{"formula": "pyrochlore Y2Rh2O7", "xc": "revTPSS", "remark": "the magnetic order is undecided", "largest local moment [Bohr magnetons]": 0.54, "net magnetization [T]": 0.18, "absolute DOS spin polarization at EF [%]": 67, "ferromagnetic stabilization energy relative to the lowest competing magnetic order [meV per magnetic atom]": 6}
{"formula": "Na3CaFe2(PO4)3", "sg": "No. 167", "xc": "r2SCAN+U", "largest local moment [Bohr magnetons]": 3.46, "ferromagnetic stabilization energy relative to the lowest competing magnetic order [meV per magnetic atom]": -4.2}